First-principles data

- ordered Hf₀.₅Ti₀.₅O₂ in P2₁/m: GGA-PBE density 7.280 g/cm^3, average nearest-neighbor distance 1.984 Å, cell parameter a 5.343 Å, lattice constant b 3.427 Å, unit-cell edge length c 7.439 Å, angle between the a and c axes of the conventional cell 103.5 degrees [experiment: Hf0.5Ti0.5O2 (Pbcn): density 7.21 g/cm³]
- ZrSiGeO₆ in P2: GGA-PBEsol density 2.912 g/cm^3, average nearest-neighbor distance 1.699 Å, cell parameter a 5.325 Å, lattice constant b 6.127 Å, unit-cell edge length c 5.654 Å, angle between the a and c axes of the conventional cell 117.1 degrees
- Li2BiAsO6 in R3: GGA-PBE density 5.669 g/cm^3, average nearest-neighbor distance 1.944 Å, cell parameter a 5.248 Å, unit-cell edge length c 14.51 Å, average distance from As to its 6 nearest neighbors 1.886 Å, average distance from Bi to its 6 nearest neighbors 2.140 Å
- PbGe₃Se₄ in I4/mmm: rev-vdW-DF2 density 6.360 g/cm^3, average nearest-neighbor distance 2.831 Å, cell parameter a 5.800 Å, unit-cell edge length c 11.50 Å, average distance from Pb to its 6 nearest neighbors 2.934 Å, average distance from Ge to its 6 nearest neighbors 2.879 Å